Simulation summary

## m-hafnium(IV) oxide, defect pair of a Ca-on-Hf substitution and a S-on-O substitution, charge -2, on the O site with 3 Hf at 2.04 to 2.14 Å, atom: Hf with 6 O at 2.06 to 2.22 Å and 1 S at 2.40 Å, 2.4 Å from the defect
r²SCAN results
ground-state partial charge on hafnium from Bader analysis: 2.54 e
change in Hf Bader charge relative to the perfect crystal: -0.11 e